Computed values

vdW-DF2 gives Re2Ta9Si16 (C2, No. 5) (pair arrangement: intermediate) a density of states within about 0.4 eV of the Fermi level of 0.383 states/eV per atom.
OFR2 gives Al3Pt2 (P-3m1, No. 164) a density of states within about 0.4 eV of the Fermi level of 0.188 states/eV per atom.
GAM gives AgBa6N (R-3, No. 148) a density of states within about 0.4 eV of the Fermi level of 1.133 states/eV per atom.
DFT-PBEsol gives a neutral molybdenum vacancy defect (Vac_Mo) (site 2 of 2) in MoTiSiC3 (P3m1, No. 156) (48-atom simulation cell) a density of states within about 0.4 eV of the Fermi level of 0.278 states/eV per atom.
DFT-r2SCAN predicts that a neutral Ga-on-Pd antisite in MgPdGa (P-6m2) (36-atom cell) has a density of states within about 0.4 eV of the Fermi level of 0.312 states/eV per atom.
DFT-HSE06 gives Mg8Rh2Au (P-1) a density of states within about 0.4 eV of the Fermi level of 0.289 states/eV per atom.
DFT-HSE06 gives Zn4AuZr (P6/mmm, No. 191) a density of states within about 0.4 eV of the Fermi level of 0.337 states/eV per atom.
BLYP gives a neutral magnesium antisite on the molybdenum site (Mg_Mo) in MoMgF6 (R-3, No. 148) (32-atom simulation cell) a density of states within about 0.4 eV of the Fermi level of 0.330 states/eV per atom, a spin polarisation near the Fermi level of 94.87 %, a net spin moment of the cell of 4 μB and a largest spin moment on one atom of 1.042 μB.
r2SCAN+rVV10 predicts that a neutral Mo vacancy (14-fold site) in Mo4Cr3 (P6/mmm) (28-atom cell) has a density of states within about 0.4 eV of the Fermi level of 0.904 states/eV per atom.
r2SCAN+rVV10 gives Nb2Ti5C6N (P1, No. 1) a density of states within about 0.4 eV of the Fermi level of 0.271 states/eV per atom.
SCAN gives CaB2NbO6 (R-3, No. 148) a density of states within about 0.4 eV of the Fermi level of 0.679 states/eV per atom.
DFT-HSE06 gives a neutral copper antisite on the hafnium site (Cu_Hf) (6-fold site) in Cu4Hf3Si4 (C2/m, No. 12) (33-atom simulation cell) a density of states within about 0.4 eV of the Fermi level of 0.263 states/eV per atom.